When monoclinic SnSSe (Cm) (ordered Cm structure with 42% unlike-atom pairs) is calculated with SevenNet-l3i5+D3(BJ) (machine-learned potential), the energy relative to the Cm order with 50% unlike pairs is -0.083 meV/atom.

When monoclinic InGa2N3 (Cm) (ordered Cm structure with 44% unlike-atom pairs) is calculated with DFT (PBEsol), the energy relative to the Cm order with 50% unlike pairs is 19.39 meV/atom.

We ran PET-OMat-S (machine-learned potential) on W4S3Se5 (Cm) (Cm order with 45% unlike pairs) and found that its energy relative to the Cm order with 50% unlike pairs is 0.000 meV/atom.